Calculated properties

## the reaction Ru(EtCp)(dmpd)* + O* → Ru(CH3C(CH2)CC(CH2)CH3)(EtCp)* + OH* on Ru(10-11), dmpd: 2,4-dimethylpentadienyl
harmonic transition-state theory on optB88-vdW//rev-vdW-DF2 results
remark: the same calculation in rev-vdW-DF2 missed its lab check on barriers
log10 of the forward rate constant in s⁻¹ (200 °C, per site at unit coverages): -3.8
log10 of the forward rate constant in s⁻¹ (300 °C, per site at unit coverages): -0.8
log10 of the forward rate constant in s⁻¹ (400 °C, per site at unit coverages): 1.3
log10 of the backward rate constant in s⁻¹ (300 °C, per site at unit coverages): -22.1

## surface reaction CCCC_ads → CCC_ads + C_ads over Mo(321)
harmonic transition-state theory on RPBE//rev-vdW-DF2 results
remark: the saddle has no imaginary mode on a rigid slab
log10 of the forward rate constant in s⁻¹ (200 °C): 1.6
log10 of the forward rate constant in s⁻¹ (300 °C): 3.6
log10 of the forward rate constant in s⁻¹ (400 °C): 5.0
log10 of the backward rate constant in s⁻¹ (300 °C, per site at unit coverages): 1.4